Computed values

Crystal & Case & Functional & Remark & Substrate work function before coating [eV] \\
\hline
bare Pt(111) & ordered monolayer of the sulfonic acid C18H38O3S (R-SO3H → RSO3* + ½ H2, R = octadecyl), 4.28 molecules per nm², 2 per cell & rev-vdW-DF2 & not checked against measurements & 5.98 \\
adsorbate-free θ-phase TaN(0001) with Ta as the top layer & ordered monolayer of the amine C4H11N (R-NH2 → RNH2*, R = butyl), molecular coverage 3.84 nm⁻², 2 per periodic cell & optB88-vdW on rev-vdW-DF2 geometries & not checked against measurements; noisy by about 0.05 eV & 5.26 \\